Computed values

CdGa$_{4}$Sb$_{4}$Se (R3m) by AMSET without the carriers' screening of phonons (r²SCAN's bands fitted to HSE06's, with spin-orbit coupling) -> Seebeck coefficient with 10¹⁹ electrons per cm³ at 600 K by AMSET -184 μV/K, rate at which polar phonons scatter electrons in the pure crystal at 600 K 12.1 per ps
orthorhombic antimony(III) selenide, temperature: 600, bands: hse06, carriers: electrons, doping: 19 by AMSET without the carriers' screening of phonons (r²SCAN's bands fitted to HSE06's, with spin-orbit coupling) -> Seebeck coefficient with 10¹⁹ electrons per cm³ at 600 K by AMSET -376 μV/K
NaGaSb$_{4}$ (Pnma), temperature: 600, bands: hse06, carriers: electrons, doping: 19 by AMSET without the carriers' screening of phonons (r²SCAN's bands fitted to HSE06's, with spin-orbit coupling) -> Seebeck coefficient with 10¹⁹ electrons per cm³ at 600 K by AMSET -346 μV/K, peak power factor with electrons at 600 K by AMSET 29.0 μW/(cm K²), peak power factor with electrons at 600 K by AMSET along the best axis 42.0 μW/(cm K²), ratio of the best axis's peak power factor with electrons at 600 K by AMSET to the worst axis's at that doping 3.0, peak figure of merit with electrons at 600 K for an assumed lattice 0.80
CsInSb$_{4}$ (C2), temperature: 600, bands: hse06, carriers: electrons, doping: 19 by AMSET without the carriers' screening of phonons (r²SCAN's bands fitted to HSE06's, with spin-orbit coupling) -> Seebeck coefficient with 10¹⁹ electrons per cm³ at 600 K by AMSET -432 μV/K, peak power factor with electrons at 600 K by AMSET 31.5 μW/(cm K²), peak power factor with electrons at 600 K by AMSET along the best axis 39.8 μW/(cm K²), ratio of the best axis's peak power factor with electrons at 600 K by AMSET to the worst axis's at that doping 1.5, peak figure of merit with electrons at 600 K for an assumed lattice 1.11
α-tin(II) selenide (Pnma) by AMSET without the carriers' screening of phonons (r²SCAN's bands fitted to HSE06's, with spin-orbit coupling) -> Seebeck coefficient with 10¹⁹ electrons per cm³ at 600 K by AMSET -269 μV/K, rate at which polar phonons scatter electrons in the pure crystal at 600 K 74.0 per ps